magnesia, substitutional Br impurity at the O site, charge +1 | HSE06 | on-site force constant of Br (in any direction) 18.1 eV/Å²
alpha-aluminum oxide, substitutional Br impurity at the O site, charge +1 | HSE06 | on-site force constant of Br (softest direction) 11.3 eV/Å² | on-site force constant of Br (intermediate direction) 26.2 eV/Å² | on-site force constant of Br (stiffest direction) 35.9 eV/Å²